Calculated properties

- NpO(SO4) [C2/c]: r2SCAN meta-GGA electron effective mass along c 0.95 m₀, m_e* (⊥ bc) 16 m₀
- Sr2GdRuO6 [P21/c]: r2SCAN meta-GGA electron effective mass at 3° from the normal to the ab plane 0.58 m₀, electron effective mass along b 1.1 m₀, electron effective mass at 3° from the a axis 1.2 m₀
- Ba1 Fe2 O12 Se4 [#13]: r2SCAN+U electron effective mass at 5° from the a axis 23 m₀, electron effective mass at 5° from the normal to the ab plane 44 m₀
- Ni1 O4 Tl2 [#46]: r2SCAN+U electron effective mass along c 0.12 m₀, electron effective mass along b 0.14 m₀, electron effective mass along [100] 0.18 m₀
- Cu1 O3 Y1 [#62]: r2SCAN meta-GGA electron effective mass along b 0.87 m₀, electron effective mass along c 2.0 m₀, electron effective mass along [100] 2.8 m₀
- Cl6 Hg1 Rb1 Rh1 [#149]: r2SCAN+rVV10 ab-plane effective electron mass 8.5 m₀, electron effective mass along c 5.7 m₀
- Cl1 I3 Pa1 [#12]: r2SCAN+rVV10 electron effective mass along b 8.3 m₀
- K2AgSb [Cmcm]: r2SCAN+rVV10 electron effective mass along c 0.20 m₀, electron effective mass along [100] 0.74 m₀, electron effective mass along b 0.97 m₀
- Ag1 K2 S4 V1 [#70]: r2SCAN+rVV10 electron effective mass along b 3.5 m₀, electron effective mass along [100] 4.0 m₀, electron effective mass along c 13 m₀
- F6 Na1 Sr1 V1 [#149]: r2SCAN+U electron effective mass along c 26 m₀
- K1 Li1 O1 [#62]: r2SCAN meta-GGA electron effective mass along c 0.39 m₀, electron effective mass along [100] 0.52 m₀, electron effective mass along b 0.59 m₀
- Ac1 Mo1 O3 [#74]: r2SCAN+U electron effective mass along b 0.40 m₀, electron effective mass along [100] 0.90 m₀, electron effective mass along c 0.99 m₀
- C22H46N6S2 [#2]: r2SCAN+rVV10 electron effective mass at 4° from the normal to the ab plane 5.5 m₀, effective electron mass at 19° to the b* axis 18 m₀, electron effective mass at 20° from the a axis 21 m₀
- F12 Ga3 K2 Na1 [#166]: r2SCAN meta-GGA ab-plane effective electron mass 0.55 m₀, electron effective mass along c 0.63 m₀
- Ca3CrTa3N8 [R-3m]: r2SCAN meta-GGA ab-plane effective electron mass 0.35 m₀, electron effective mass along c 0.53 m₀
- KCaAsCl6 [P312]: r2SCAN+rVV10 ab-plane effective electron mass 2.1 m₀, electron effective mass along c 1.2 m₀
- O6 Se2 Sr1 Tl2 [#12]: r2SCAN+rVV10 electron effective mass along b 0.50 m₀, electron effective mass at 6° from the a axis 0.65 m₀, electron effective mass at 6° from the normal to the ab plane 1.2 m₀
- Ag2 Si1 Te4 Zn1 [#121]: r2SCAN+rVV10 ab-plane effective electron mass 0.10 m₀, electron effective mass along c 0.16 m₀
- C4H4Br4O4Pb3 [Pbcn]: r2SCAN+rVV10 electron effective mass along [100] 0.96 m₀, electron effective mass along c 1.4 m₀, electron effective mass along b 6.6 m₀
- AgZnCoF6 [Cc]: r2SCAN+U electron effective mass at 15° from the normal to the ab plane 25 m₀, electron effective mass along b 33 m₀
- KFeScS3 [P21/m]: r2SCAN meta-GGA effective electron mass m*_e (∥ [101]) 8.2 m₀, electron effective mass along b 29 m₀
- Cs2 K2 O4 Ti1 [#121]: r2SCAN+rVV10 ab-plane effective electron mass 0.57 m₀, electron effective mass along c 0.60 m₀
- Np2 Te6 Tl3 Y1 [#12]: r2SCAN+rVV10 electron effective mass along [100] 0.41 m₀, electron effective mass along b 0.69 m₀, conduction-band effective mass normal to the (001) plane 3.2 m₀
- Cu2 Se4 Si1 Sr1 [#23]: r2SCAN meta-GGA electron effective mass along c 0.32 m₀, electron effective mass along [100] 0.40 m₀, electron effective mass along b 0.53 m₀
- Ac1 K2 Nd1 Te4 [#10]: r2SCAN+rVV10 electron effective mass along b 0.46 m₀, electron effective mass at 5° from the a axis 0.49 m₀, electron effective mass at 5° from the normal to the ab plane 0.75 m₀
- BaMn2FeH8 [P-3]: r2SCAN meta-GGA ab-plane effective electron mass 1.3 m₀, electron effective mass along c 0.95 m₀
- N2 Si1 Sr1 [#15]: r2SCAN meta-GGA electron effective mass at 6° from the normal to the ab plane 1.1 m₀, electron effective mass perpendicular to that direction 0.49 m₀
- Ni1 Pt1 Sn2 Ti2 [#6]: r2SCAN meta-GGA conduction-band effective mass 4° off the bc-plane normal 0.81 m₀, electron effective mass along b 1.3 m₀, electron effective mass in a direction tilted 4 degrees from the c axis 1.8 m₀
- K2 Mn1 O4 [#62]: r2SCAN+U electron effective mass along b 2.9 m₀, electron effective mass along [100] 5.0 m₀, electron effective mass along c 7.6 m₀
- C26H18F8N4O8 [P-1]: r2SCAN+rVV10 conduction-band effective mass at 17° to the b direction 3.8 m₀, electron effective mass at 18° from the a axis 6.6 m₀
- Ca2 Mg1 N2 [#14]: r2SCAN meta-GGA electron effective mass at 16° from the a axis 0.25 m₀, electron effective mass along b 0.33 m₀, electron effective mass at 16° from the normal to the ab plane 0.38 m₀
- NaLiCuF4 [Imma]: r2SCAN meta-GGA electron effective mass along b 4.2 m₀, electron effective mass along c 17 m₀